Simulation summary

Crystal	System	Method	Remark	Reaction barrier referenced to the separately adsorbed reactants [eV]
Langmuir–Hinshelwood step cyclo[C(CHCH3)CCHCHCH](a) + O(a) → cyclo[C(CHCH2)CCHCHCH](a) + OH(a) over Ru(10-15)	-	optB88-vdW//rev-vdW-DF2	the same calculation in rev-vdW-DF2 missed its lab check	1.02
reaction Mo(C6H6)2* + O* → Mo(cyclo[CCHCHCHCHCH])(C6H6)* + OH* on Mo(110) precovered with 4.6 O per nm²	surface cell area 1.75 nm²	r2SCAN+rVV10//rev-vdW-DF2	the same calculation in rev-vdW-DF2 missed its lab check on clean surfaces' barriers	1.63